Computed values

Task: estimate the HSE06-D3(BJ)//r²SCAN+rVV10 result for the etch step (*Si)2(*SiH)Si(OH) + HF(g) → (*Si)2SiF(OH) + *SiH2 (HF breaking the Si-Si dimer bond) on Si(100)-(2×1), with one H on each dimer atom (1.18 nm² cell) (remark: not checked against measurements).
Answer: reactant adsorption energy before reaction (negative means binding) -0.48 eV and energy of reaction, separated reactants to product -1.39 eV

Q: What does ωB97M-V//r²SCAN+rVV10 give for the reaction O-SiMe3* + WF6 → O-WF5* + SiMe3F (inhibitor's displacement; following O-H* + SiMe3(NMe2) → O-SiMe3* + HNMe2; the grafted Si is bonded to one O of the surface) on α-cristobalite SiO<sub>2</sub>(101) with 4.9 single Si-OH groups per nm² (1.63 nm² cell) (remark: not checked against measurements)?
A: The reactant adsorption energy (negative if bound) is -0.40 eV, the E<sub>rxn</sub> (separated products vs. separated reactants) is -0.21 eV, the energy change from separated reactants to products still adsorbed on the surface is -0.76 eV and the desorption energy E<sub>des</sub> (gaseous product) is 0.55 eV.

Q: What does r²SCAN+rVV10 give for the reaction Ge2H6(g) → GeH3* + GeH3* (dissociative adsorption) at neighbouring atoms of two dimers in one row (bare Ge and bare Ge) on otherwise H-covered Si(001)-2×1 (2.36 nm² cell) (remark: not checked against measurements)?
A: The reactant adsorption energy (negative if bound) is -0.47 eV and the product energy referenced to the separated reactants is -2.41 eV.

Task: estimate the RPBE//r²SCAN+rVV10 result for the reaction O-Sn(NMe2)3* + H2O → O-Sn(NMe2)2(OH)* + HNMe2 (co-reactant's ligand exchange; following O-H* + Sn(NMe2)4 → O-Sn(NMe2)3* + HNMe2; the grafted Sn is bonded to one O and one OH of the surface) on hydroxylated rutile SnO<sub>2</sub>(110) with 4.7 on-top OH and 4.7 bridging OH per square nanometre (1.29 nm² cell) (remark: not checked against measurements; sensitive to the slab's thickness).
Answer: reactant adsorption energy (negative if bound) -0.27 eV, reaction energy ΔE, separated reactants → separated products, at the most favorable site found -0.86 eV and energy change from separated reactants to products still adsorbed on the surface 0.11 eV

Q: What does RPBE//r²SCAN+rVV10 give for the etch step (*Ge)(*GeH)2GeH + NH3(g) → (*Ge)(*GeH)GeH(NH2) + *GeH2 (NH3 breaking the Ge-Ge chain bond) on Ge(110) surface with each topmost Ge atom bonded to one H atom (1.36 nm² cell) (remark: not checked against measurements)?
A: The E<sub>ads</sub> of the reactant (negative if bound) is 0.05 eV and the relative energy of the product (separated reactants = 0) is 1.76 eV.

Q: What does r²SCAN+rVV10 give for the reaction BCl3 → BCl2* + Cl* (dissociative adsorption) on bare Mo(110) (1.12 nm² cell) (remark: not checked against measurements)?
A: The reactant adsorption energy (negative if bound) is -2.37 eV, the product energy referenced to the separated reactants is -3.36 eV and the reaction energy for the lowest-energy site found, from separated reactants to product is -3.53 eV.